SnPbSi₂O₈ (space group No. 65), at the lattice parameters of SnGeSi₂O₈ / r2SCAN / mean nearest-neighbour (NN) spacing 1.775 angstrom / avg. NN distance at the Pb site (6 neighbors) 2.045 angstrom
ordered Ga₀.₄Al₀.₆P (space group No. 8), at the lattice parameters of Ga₂Al₃As₅ / PBEsol / mean nearest-neighbour (NN) spacing 2.454 angstrom / avg. NN distance at the P site (4 neighbors) 2.455 angstrom
Ga₅Sb₃Te₃ (space group No. 25), at the lattice parameters of Al₅Sb₃Te₃ / HSE06 / mean nearest-neighbour (NN) spacing 2.630 angstrom / avg. NN distance at the Ga site (4 neighbors) 2.658 angstrom
HgMoO₄ (space group No. 15), ε = +2.4% along [100], all other strain components zero / r2SCAN / mean nearest-neighbour (NN) spacing 1.855 angstrom / shortest O–neighbor distance in the first coordination shell 1.722 angstrom / longest center-to-vertex distance in the O coordination polyhedron 2.435 angstrom